Calculated properties

porous organosilicate glass (SiCOH) with two methyl groups to three Si (modelled as Si27C18O45H54), one Kr atom, at one cell's bottleneck, centred 2.69 Å from the nearest atom of the undisturbed glass, closest contact Kr to H 2.78 Å, at the transition state by r²SCAN+rVV10 (remark: the glass is a bond-switching model) -> QTAIM charge of Kr 0.01 e, maximum displacement d_max of any glass atom 0.26 angstrom, deformation energy of the glass 0.03 eV
amorphous silicon oxycarbide with 9% C and no H (modelled as Si42C10O64), one Kr atom, at one cell's lowest site, centred 3.46 Å from the nearest atom of the undisturbed glass, closest contacts Kr to O 3.47 Å and Kr to O 3.49 Å, at rest by r²SCAN+rVV10 (remark: the glass is a bond-switching model) -> QTAIM charge of Kr 0.01 e, maximum displacement d_max of any glass atom 0.02 angstrom, deformation energy of the glass 0.00 eV
SiBCN glass (H atomic fraction 8%, model stoichiometry Si28B24N54C8H10), one Kr atom, at one cell's bottleneck, in a ring of 5 Si, 2 B, 2 C and 5 N atoms, centred 1.85 Å from the nearest atom of the undisturbed glass, closest contact Kr to B 2.52 Å, at the transition state by r²SCAN+rVV10 (remark: the glass is a bond-switching model) -> QTAIM charge of Kr 0.00 e, maximum displacement d_max of any glass atom 1.69 angstrom, deformation energy of the glass 0.61 eV
hydrogenated amorphous SiC with 42 atomic percent hydrogen (simulated as Si40C44H60), one Kr atom, at one cell's lowest site, centred 2.27 Å from the nearest atom of the undisturbed glass, closest contact Kr to H 2.40 Å, at rest by r²SCAN+rVV10 (remark: the glass is a bond-switching model) -> QTAIM charge of Kr 0.01 e, maximum displacement d_max of any glass atom 0.29 angstrom, deformation energy of the glass 0.10 eV